Simulation summary

[DFT-r2SCAN] Ti5N3S2 (R-3m): mean atomic volume = 12 A^3/atom
[a learned potential, harmonic, on a structure that the potential relaxed and DFT didn't] hexagonal MoO3 (molybdenum(VI) oxide) (P-62m): lowest Γ-point optical phonon frequency from a machine-learned potential (negative if imaginary) = -157 1/cm, highest Γ-point phonon frequency without LO-TO splitting (machine-learning potential) = 1006 1/cm, MLIP-predicted frequency of the softest cell-doubling mode (negative for an unstable mode) = -119 1/cm, frequency of the most unstable phonon mode with a machine-learned interatomic potential (negative, or 0 if all modes are stable) = -157 1/cm, maximum phonon frequency (machine-learning potential) = 1019 1/cm; vs measured: MoO3 (Pnma): highest zone-centre phonon 996 cm⁻¹ (298 K, b_u Mo-O stretch, infrared)